formula	system	method	remark	zinc-67 quadrupolar coupling C_Q [MHz]	asymmetry parameter of the nuclear quadrupole interaction
amorphous In-Ga-Zn oxide (In:Ga:Zn = 1:1:2)	Zn atom (with a share of the trapped electrons; neighbours O at 1.97, 2.01 and 2.11 Å; nearest metal Ga at 2.57 Å; 3.63 Å from the defect) at interstitial H (charge -1; as a hydroxyl; nearest metals Zn at 2.4 Å, Zn at 2.5 Å, In at 2.7 Å, Zn at 2.8 Å and Zn at 3.3 Å)	HSE06 on r²SCAN geometries	such values missed their lab check; a learned potential made the glass; metals trap two of the electrons, and in HSE06 such forms are almost never as stable as charge +1; includes a lasting rearrangement of the glass	-15.0	0.87